First-principles data

Crystal, Space group, Functional, Remark, Result
Ag2NiCu2Al5, Cm, DFT (PBEsol), -, theoretical band gap 0.00 eV
CoNi4Ag3, "Cmmm, orthorhombic", HISS, doubtful, volume 14.6 Å³/atom